Simulation summary

formula & space group & functional & mean Bader charge (La) [e] & mean Bader charge (Ru) [e] & mean Bader charge (Ga) [e] & mean Bader charge (B) [e] \\
\hline
LaRu2Ga2B & #123 & r2SCAN & 1.55 & -0.50 & -0.09 & -0.38 \\